Simulation summary

Q: What does DD-r2SCANH with spin-orbit coupling give for WBSe3 (R-3m)?
A: The theoretical VBM–CBM gap is 1.72 eV.

Q: What does DFT-r2SCAN give for HfTaCoNiSi2 (R3m)?
A: The magnetic moment is 0.00 μB per atom.

Task: estimate the derived from AMSET without the carriers' screening of phonons (r2SCAN's bands fitted to HSE06's, with spin-orbit coupling), and from the phonons' Boltzmann equation (r2SCAN) result for BaGe2As2 (P4_2mc) (temperature: 300).
Answer: p-type zT_max at 300 K using the computed κ_lat 0.07

Q: What does DFT-r2SCAN give for Ba4ScCrMo2O12 (R-3m)?
A: The compression modulus is 167 GPa.

Q: What does DFT-r2SCAN give for TaLiO2 (R3m)?
A: The cell volume per atom is 9.6 A^3/atom.

Task: estimate the DFT-r2SCAN result for InPt2SbSe2 (P2_1).
Answer: shear modulus G 52 GPa and modulus of elasticity 135 GPa

Q: What does PBEsol+DMFT at 600 K give for Mg2MnTi3O8 (R3m) (double counting: following, bands: pbesol, kelvin: 600) (remark: with mostly assumed scattering)?
A: The thermoelectric power factor S²σ of the paramagnetic phase at 600 K from DMFT is 8.1 μW/(cm K²) and the κel (DMFT, PM phase, T = 600 K) is 3.1 W/mK.

Q: What does HSE06+D3 give for WSeS (P-6m2) (temperature: 300)?
A: The highest principal lattice thermal conductivity at 300 K from the Peierls–Boltzmann equation with the HSE06 hybrid functional is 115.60 W/mK, the isotopically pure mean κL at 300 K (HSE06, BTE) is 94.94 W/mK, the relative weight of the four-phonon channel in the scattering of phonons that carry heat, from HSE06-based Boltzmann transport at 300 K is 3.0 %, the phonon mean free path at 50% cumulative lattice thermal conductivity at 300 K (BTE, HSE06) is 275.1 nm, the HSE06 lattice thermal conductivity in the a direction at 300 K from the phonon BTE is 115.60 W/mK and the bb component of the lattice thermal conductivity tensor at 300 K (BTE with HSE06 force constants) is 115.60 W/mK.